{"formula": "Ru3CuAl2", "sg": "P-3m1", "case": "(11-20)-oriented surface, 6.3 Å slab", "xc": "HSE", "workfunction [eV]": 4.76}